First-principles data

Al (Fm-3m), W-O pair (W on Al's site and interstitial O), 108-site supercell by PBEsol on rescaled r²SCAN geometries (remark: not checked against measurements; may not be converged with the k-mesh) → binding energy E_b in the most energetically favorable arrangement identified (positive values indicate attraction) 0.044 eV
RuOF4 + HI → Ru(OH)F4I (addition, gas phase) by ωB97X-D3(BJ) → q(Ru) (Hirshfeld, reactant 1) 1.00 e, internuclear distance of the reacting H–I bond in the second reactant 1.61 Å, MBO of the reacting H–I bond in reactant 2 0.99
the reaction CH3N(C)CHCH(O)N(CH2)CH3* → CH3N(C)CHCH(O)N(CH)CH3* + H* on Co(0001) by harmonic transition-state theory on RPBE//rev-vdW-DF2 → log10 k_f(200 °C) in s⁻¹ 6.6, log10 k_f(300 °C) in s⁻¹ 7.8, log10 k_f(400 °C) in s⁻¹ 8.7, log10 of the reverse rate constant in s⁻¹ at 300 °C, per site at unit coverages 4.9
monoclinic BiSbTe3 (P2/m, No. 10), Mg in an interstitial position, an ordered alloy, in the growth that favours it most, with chemical potentials relative to the elements of -1.83 eV for Mg by r²SCAN+rVV10 with HSE06 band edges + a hydrogenic model with r²SCAN's band mass (remark: an unsure finite-size correction; a lower state may be missing; not checked against measurements) → formation energy at the VBM for charge state +1 0.91 eV, formation energy at the VBM for charge state 0 1.51 eV
gas-phase dissociative electron attachment e⁻ + GeMe(OMe)2 → Ge(OMe)2 + CH3⁻ by CCSD(T)//ωB97X-D3(BJ) (remark: not checked against measurements) → thermochemical threshold at 0 K 0.90 eV
lone Re ad-atom on Rh(100) by r²SCAN+rVV10 (remark: this method missed its lab check on barriers; the adatom is metastable, as it's lower once it enters or rearranges the surface; the program warned about an electronic state) → hopping diffusion barrier E_hop along the lowest-barrier direction 1.618 eV, E_a for exchange with a surface atom 0.624 eV
8-formula-unit BaTiO3 perovskite supercell with 1 Ca substituted for Ba and 1 Hf for Ti, one quasi-random cell, stress-free by HSE06 on r²SCAN+rVV10 geometries (remark: not checked against measurements) → energy with respect to 0.875 BaTiO3 + 0.125 CaHfO3 in their perovskite phases 40.4 meV per formula unit
diffusion of the pair of substitutional Sn and a vacancy on Al sites along the Σ5 (310)[001] symmetric tilt grain boundary in CsCl-type IrAl by r2SCAN (remark: not checked against measurements) → segregation energy referenced to the identical defect in bulk IrAl (negative values favor segregation) -1.65 eV
Ta substituted at the W position in non-crystalline W39Si23N38, mean over sites by r2SCAN (remark: not checked against measurements; a learned potential made the glass; sites were chosen for an easy hop of the host's atom) → binding energy with an adjacent tungsten vacancy, positive when binding is favorable -0.14 eV, energy barrier for hopping into an adjacent W vacancy 1.40 eV, vacancy-assisted diffusion activation energy measured from the W self-diffusion value (difference of migration barriers, less the binding to the vacancy) 0.08 eV
alpha-Al2O3 (R-3c), C on O's site next to C on O's site, charge -1, spin 1/2, about C1 symmetry, nucleus: O with 4 Al at 1.83 to 2.10 Å, 3.56 Å from the atom with the most spin by DD-PBE0 on HSE06 geometries → a_iso(¹⁷O) -9.93 MHz, ¹⁷O dipolar hyperfine coupling T (A∥ = a_iso + 2T) -1.81 MHz, N↑ − N↓ in the atom's Voronoi cell 0.012 electrons
clean rutile SnO2(110) surface, surface Sn atom (bonded to 5 O, and to O of the adsorbate; 1.5 Å below the adsorbate-free surface's top heavy atom; one of 2 alike) beside reacted acetic acid (split into C2H3O2 (on Sn) and H (on O)), coverage 0.78 per nm² by r²SCAN on r²SCAN+rVV10 geometries (remark: other products may be lower) → Bader effective charge of tin in the ground state 2.57 e, q_Bader(Sn) with the core hole (hole charge included) 2.87 e
amorphous In-Zn-O with In:Zn = 1:3, In atom (bonded to 6 O at 2.13 to 2.26 Å), defect-free, quenched sample 5 by r²SCAN with semicore states (remark: such values missed their lab check, which had only other elements; a learned potential made the glass) → ¹¹⁵In nuclear quadrupole coupling constant (C_Q) -160 MHz
SiHCl3(ads) → SiCl3(ads) + H(ads) on Si-terminated RhSi(011), MnP structure with axes b < a < c, at an Cl precoverage of 7.6 nm⁻², 1.58 nm² cell by harmonic transition-state theory on RPBE//rev-vdW-DF2 (remark: the layer rearranges into a higher form than its reference, and a lower one may exist; may be too fast, as any rise to the separated fragments isn't counted) → log10 of the reactive uptake coefficient at 300 °C, excluding site blocking by the layer -29.4
H_i near the Si3N4/GaN(1-100) interface, 5.8 Å into the GaN from interface 2, bonded to 1 Ga + 1 N at charge +1, bonded to 3 Ga at charge -1 by HSE06 (remark: one site in one model) → net magnetic moment (spin only) in charge state -1 0.00 μB, nearest-neighbor distance of the H atom, to Ga, charge state -1 1.824 Å, IAO partial charge on H (charge state -1) -0.25 e
a shorted capacitor of tetragonal (P4mm) KNbO3 (001) between V(001) electrodes, 16 cation planes thick, ending in NbO2 below and KO above, bcc V strained to fit the film, abrupt single-domain model, polarized away from the top interface, reached by spontaneous reversal from the opposite polarity, planes counted from the interface that the polarization points away from by r²SCAN+rVV10 (remark: not checked against measurements; the electrode is strained by up to 5.8%) → layer-averaged cation Bader charge (cation layer 13) 0.83 e, layer-averaged cation Bader charge (cation layer 14) 2.82 e, layer-averaged cation Bader charge (cation layer 15) 0.84 e, layer-averaged cation Bader charge (cation layer 16) 1.98 e
amorphous sp²-bonded BN, reaction B-N + HBr → B-Br + H-N of one molecule with one B-N bond, at one 1.48 Å bond picked as typical, with the attacked B bonded to 3 N, and the leaving N to 3 B at angles of 105° and 108° to the bond by transition-state theory on r²SCAN+rVV10 (remark: not checked against measurements; the glass is a bond-switching model; the highest of 3 saddles; rough, as the saddle's unstable mode wasn't resolved; no tunnelling or back reaction) → log10 prefactor (s⁻¹, incl. ZPE term, 25 °C) 11.0, log₁₀ k (k in s⁻¹, from the reactant complex, 400 °C) -5.6, log₁₀ of the pseudo-first-order rate constant per bond in s⁻¹, in equilibrium with gas at 1 bar and 400 °C -13.5, log10 prefactor (s⁻¹, incl. ZPE term, 400 °C) 11.7, log₁₀ k (k in s⁻¹, from the reactant complex, 900 °C) 2.0, log₁₀ of the pseudo-first-order rate constant per bond in s⁻¹, in equilibrium with gas at 1 bar and 900 °C -5.6